DFT results

oxygen vacancy near the a-La₂O₃/a-SiO₂ interface, 0.5 Å into the a-La₂O₃ from interface 1; TASK (remark: one site in one model; the same calculation in HSE06 missed its lab check); transition level above valence band of amorphous La2O3 (+1/0) 2.27 eV